PBEsol at r2SCAN's lattice run on α-quartz SiO2, interstitial H atom, charge -1, C1 symmetry, local vibrational mode: the 3rd highest of 3, in a phonon gap (remark: its lab check passed, but had no case like this) finished: harm. freq. = 962 1/cm